Simulation summary

- rhombohedral LaYO3 (lanthanum yttrium oxide) (space group R3c, rhombohedral): DFT (PBE) magnetic moment 0.00 Bohr magnetons per atom
- orthorhombic Li2CrO3 (lithium chromium oxide) (space group Cmc21, orthorhombic): r²SCAN+U magnetic moment 0.33 Bohr magnetons per atom